First-principles data

LaO$_{9}$Ta$_{3}$ (space group Pnma, #62), mobile electrons | r2SCAN+SOC | Seebeck coefficient at 300 K (doping 1e+18 per cm³): -677 μV/K | Seebeck coefficient at 300 K (doping 1e+19 per cm³): -478 μV/K | Seebeck coefficient at 300 K (doping 1e+20 per cm³): -280 μV/K | Seebeck coefficient at 300 K (doping 1e+21 per cm³): -82 μV/K